Computed values

At the PET-MAD-S 1.6 (machine-learned potential) level, BaSr₃Cd₄Sb₄Br₄ (Pm) shows a volume of 33.1 Å³ per atom.
According to DFT (PBEsol), AgAl₂In₃Se₈ (P4̄) has a volume of 26.2 Å³ per atom.
According to DFT (PBEsol), BaPtBi₃ (Pmn2₁) has a volume of 30.3 Å³ per atom.
At the HSE06 hybrid DFT level, HfZrTaNbSn₂ (C2) shows a volume of 20.9 Å³ per atom.